First-principles data

Task: estimate the rev-vdW-DF2 result for the V(acac)3 crystal (molecular crystal, space group P21/c).
Answer: mean bond length ⟨d(V–O)⟩ 1.975 Å, nearest O–H distance between neighboring molecules 2.32 Å, closest approach of carbon atoms in different molecules 3.24 Å, nearest C–H distance between neighboring molecules 2.75 Å and nearest V–C distance between neighboring molecules 4.14 Å

Task: estimate the r2SCAN+rVV10 result for an N vacancy near the interface of h-BN on monolayer WSe2 (5.1 Å into the h-BN from interface 1, at a site bonded to 3 B) (remark: one site in one model; one charge is only metastable; includes a wider rearrangement of the stack; the same calculation in HSE06 missed its lab check).
Answer: trap energy above the valence band of 1L WSe₂, +1/0 transition 1.52 eV